DFT results

Compound	Theory	Remark	Harmonic lattice specific heat CV at 500 K [J g⁻¹ K⁻¹]	Harmonic lattice specific heat CV at 600 K [J g⁻¹ K⁻¹]
amorphous Ge24Sb19Se44S13	r2SCAN+rVV10	a learned potential made the glass	0.307	0.309